compound & symmetry & case & lab value & theory & remark & result \\
\hline
MoCrCa$_{2}$O$_{6}$ & No. 12 & - & - & r2SCAN+U & - & ΔH$_{f}$ -2.7 eV/atom \\
BaCdCl4 & I41/a & - & - & HSE06 & - & calculated electronic band gap 5.5 eV \\
Cu2ZnSnTe2Se2 & C2 & interstitial Se & - & the study of a defect (r2SCAN+rVV10, against HSE06's band edges) & - & E$_{form}$ (mid-gap Fermi level, growth conditions favoring the defect) 1.82 eV; ΔE$_{f}$ of the interstitial (E$_{F}$ at mid-gap, μ of the pure element) 1.45 eV \\
Re$_{2}$O$_{13}$S$_{2}$ & No. 32 & - & - & r2SCAN+rVV10 & - & ΔH$_{f}$ -1.5 eV/atom \\
Al$_{2}$MgSe$_{2}$S$_{2}$ & No. 166 & interstitial sulfur (S$_\text{i}$) & - & the study of a defect in DD-RSH-CAM (with r2SCAN+rVV10's lattice and size correction) & - & DD-RSH-CAM donor transition level below the conduction band minimum 2.85 eV; DD-RSH-CAM acceptor ionisation energy of the defect, measured from the valence band edge 2.85 eV; distance of the deepest charge transition level from the closer band edge, calculated with DD-RSH-CAM 1.15 eV \\
In$_{4}$BaTe$_{7}$ & No. 31 & - & - & r2SCAN+rVV10 & - & bulk modulus K 18 GPa \\
Ba6La2Fe4O15 & Cc & interstitial Zn & - & r2SCAN+U & - & binding energy of a single interstitial Zn atom -2.02 eV; insertion voltage for a single Zn atom -1.01 V; ΔV on adding one Zn atom 15.0 Å³; change in total cell magnetisation on addition of one zinc atom 0.00 μB \\
AgLa$_{3}$GeSe$_{7}$ & No. 173 & - & - & HSE06 & - & calculated E$_{g}$ (direct) 2.35 eV; calculated density 6.07 g/cm³; decomposition energy (negative if stable) -39 meV atom⁻¹ \\
Cd2GeSiAs4 & I-4 & - & - & a search for surface states (r2SCAN) & may differ on a face or cut of like energy & calculated in-gap extent of unoccupied surface states below the bulk CBM 0.00 eV; calculated energy by which filled surface states extend into the bandgap 0.00 eV; calculated portion of the bandgap spanned by surface states 0.00 eV \\
(311)-oriented Al$_{3}$Zr$_{3}$N surface & No. 227 & - & - & r2SCAN & - & E$_{surf}$ 1.9 J/m^2 \\
2H-carborundum & - & - & band gap 3.3 eV (2H) & an optimally tuned hybrid & - & calculated electronic band gap 3.5 eV \\
Ce2NiGa10 & I4/mmm & (001) surface & - & r2SCAN & - & E$_{vac}$ − E$_{F}$ 4.2 eV \\